Computed values

IrPt5 (space group P-3m1), (0001) surface, sites: 2
functional: RPA, on RPBE's structures
CO adsorption energy E_ads calculated within the random-phase approximation (RPA): -1.34 eV

AlHf3N2 (space group P63/mmc), (10-11) surface
functional: r2SCAN
surface energy per unit area: 2.00 J m-2

Cd3BeSe4 (space group I-42m)
functional: r²SCAN+rVV10
remark: no self-trapped carrier was found
E_ST (hole): 0.00 eV

ZnSnSbP (space group Cc)
functional: HSE06 with spin-orbit coupling where it matters, at 300 K
hole density-of-states effective mass (HSE06): 0.29 m₀

orthorhombic C2GaZr4 (130) (space group Cmcm)
functional: PBEsol
work function Φ: 3.81 eV

tetragonal BaPRu (space group P4/nmm)
functional: r2SCAN
E_form: -0.98 eV atom⁻¹

tetragonal As2Ba4Se (001) (space group I-42d)
functional: r2SCAN
remark: may be polar
surface energy per unit area: 0.63 J m-2

MnGa2F6 (space group Pnma)
functional: r2SCAN
ρ: 3.93 g/cm3
energy above the convex hull of competing phases: 74 meV per atom
E_coh: 4.19 eV atom⁻¹